bare, unpassivated amorphous InGaZnO$_{4}$, Pt atom (bonded to 8 C) of intact adsorbed Pt(MeCp)Me3, adsorbate coverage of 0.86 per nm² | HSE06 ΔSCF on r2SCAN+rVV10 geometries (remark: its lab check passed, but had no case like this; one small patch, and a learned potential made the glass; its calibration, in a metal, may not carry over; less sure for a transition metal in a compound) | Pt 4f7/2 XPS peak position on a binding-energy scale zeroed at the adsorbate-free surface's vacuum level and calibrated with one measured line 79.74 eV
clean Pt(111), surface Pt atom (bonded to 9 Pt, and to Mo of the adsorbate; 0.1 Å above the adsorbate-free surface's top heavy atom) beside the adsorbed product of the step MoO2Cl2 → MoO2Cl* + Cl*, adsorbate coverage of 0.94 per nm² | r2SCAN ΔSCF on r2SCAN+rVV10 geometries (remark: its lab check passed, but had no case like this; the program warned about the relaxation's electronic state; the product may have lower forms) | Pt 4f7/2 XPS peak position on a Fermi-referenced binding-energy scale calibrated with one measured line 71.58 eV | binding energy offset of the platinum 4f7/2 photoemission peak from the substrate's own peak 0.52 eV | initial-state Pt 4f7/2 chemical shift referenced to the substrate signal 0.16 eV | final-state contribution to the Pt 4f7/2 core-level shift relative to the substrate peak 0.36 eV
(0001) face of ruthenium with 25% of its hcp hollows filled by oxygen in a 2×2 superstructure, Pt atom (in C9H15Pt; bonded to 8 C) of the adsorbed product of the step Pt(MeCp)Me3 → C9H15Pt* + H* (Pt(MeCp)Me3 dissociates at a C-H bond of the ring's methyl), adsorbate coverage of 0.99 per nm² | r2SCAN ΔSCF on r2SCAN+rVV10 geometries (remark: its lab check passed, but had no case like this; its calibration, in a metal, may not carry over; the product may have lower forms; less sure for a transition metal in a compound) | Pt 4f7/2 XPS peak position on a Fermi-referenced binding-energy scale calibrated with one measured line 73.43 eV
bare Ir(111), Pt atom (in C9H15Pt; bonded to 8 C) of the adsorbed product of the step Pt(MeCp)Me3 → C9H15Pt* + H* (Pt(MeCp)Me3 dissociates at a C-H bond of the ring's methyl), coverage 0.98 per nm² | RPBE ΔSCF on r2SCAN+rVV10 geometries (remark: its lab check passed, but had no case like this; its calibration, in a metal, may not carry over; the product may have lower forms; a charge-transfer final state, so the main line may lie higher; less sure for a transition metal in a compound) | Pt 4f7/2 XPS peak position on a Fermi-referenced binding-energy scale calibrated with one measured line 73.10 eV
gaseous bis(acetylacetonato)platinum (Pt(acac)2), Pt atom (bonded to 4 O), isolated molecule | r2SCAN ΔSCF on r2SCAN+rVV10 geometries (remark: its lab check passed, but lacked some of these elements; its calibration, in a metal, may not carry over; less sure for a transition metal in a compound) | E$_{B}$(Pt 4f7/2) (E$_{vac}$ = 0, calibrated to one experimental line) 78.32 eV
bare CoSi2(111), ending in a Si-Co-Si trilayer, Pt atom (bonded to 8 C) of intact adsorbed Pt(MeCp)Me3, coverage 0.91 per nm² | PBEsol ΔSCF on r2SCAN+rVV10 geometries (remark: its lab check passed, but had no case like this; its calibration, in a metal, may not carry over; a charge-transfer final state, so the main line may lie higher; less sure for a transition metal in a compound) | Pt 4f7/2 XPS peak position on a Fermi-referenced binding-energy scale calibrated with one measured line 73.25 eV